First-principles data

Formula, Symmetry, Functional, Theoretical smallest direct gap [eV]
monoclinic Ge2SeTe, P21/m, HSE06@PBE, 0.494